wurtzite aluminum nitride (P6_3mc, hexagonal), Y–Ti complex (Y_Al–Ti_Al), charge 0, spin 1/2, about Cs symmetry, nucleus: Ti with 4 N at 1.96 to 2.05 Å, part of the defect and with the most spin by DD-PBE0 on HSE06 geometries (remark: not checked against measurements) → e²qQ/h of ⁴⁷Ti -28.0 MHz
rutile TiO2 (P42/mnm), Ru on Ti's site, charge 0, spin 1, about D2h symmetry, nucleus: Ti with 6 O at 1.91 to 1.99 Å, 3.59 Å from the atom with the most spin, mean of 4 alike by PBEsol on HSE06 geometries (remark: not checked against measurements) → e²qQ/h of ⁴⁷Ti -16.0 MHz
HfZrO4 (HZO) (Pc, monoclinic), Ti–Mg complex (Ti_Hf–Mg_Hf), polar orthorhombic phase, Hf and Zr in alternate (001) planes, charge -1, spin 1/2, about C1 symmetry, nucleus: Ti with 7 O at 1.78 to 2.57 Å, part of the defect, 3.8 Å from the atom with the most spin by HSE06 hybrid DFT (remark: not checked against measurements; this charge is never the stable one) → e²qQ/h of ⁴⁷Ti -31.3 MHz, asymmetry parameter of the electric-field-gradient (EFG) tensor 0.78
4H-silicon carbide (P6_3mc, hexagonal), Ti–Mg complex (Ti_Si–Mg_Si), 4H polytype, charge -1, spin 1/2, on the quasi-cubic site of Si and the quasi-cubic site of Si, about C1 symmetry, nucleus: Ti with 4 C at 1.92 to 2.03 Å, part of the defect, 4.97 Å from the atom with the most spin by HSE06 hybrid DFT (remark: not checked against measurements) → e²qQ/h of ⁴⁷Ti -18.8 MHz, asymmetry parameter of the electric-field-gradient (EFG) tensor 0.76